LaVO4 (P21/c), As substituting for O (site 1 of 4), 1 in 16 | PBEsol+SOC | net spin magnetisation per cell 0.993 μ_B | largest on-site spin moment 0.307 μ_B | maximum magnitude of the site-projected orbital moment 0.015 μ_B